Simulation summary

Crystal, Case, Method, "H-Ge distance at the transition state (a bond that the reaction forms, shorter of two) [Å]", "H-Ge distance at the transition state (a bond that the reaction forms, longer of two) [Å]", H-H distance at the transition state (a bond that the reaction breaks) [Å], Lower bound on the transition state's imaginary frequency [cm-1]
bare Ge(100) with asymmetric dimers in a p(2×2) arrangement, "reaction H2 → H* + H* (dissociative adsorption), A = 1.28 nm² per surface cell", r2SCAN+rVV10, 1.82, 1.83, 1.06, 1025